## Ru(0001) slab with an ordered (2×2) overlayer of O adatoms in threefold hcp positions (¼ monolayer), Se atom (bonded to 2 H, and to Ru of the surface) of intact adsorbed H2Se, coverage 0.99 per nm²
RPBE ΔSCF on r2SCAN+rVV10 geometries results
remark: not checked against measurements; at best metastable, as a reacted form is lower
XPS chemical shift of Se 3d5/2 vs. Se bonded to 2 H in H₂Se(g) (adsorbate-free surface work function added): -1.42 eV